Computed values

crystal, symmetry, functional, longitudinal sound velocity v_l (polycrystalline) [km s⁻¹], transverse elastic wave velocity in the polycrystal [km s⁻¹], elastic-constant Debye temperature T_D [K]
ZnRuZrSc, "F-43m, no. 216", MACE-MPA-0 (machine-learned potential), 4.918, 2.364, 303.5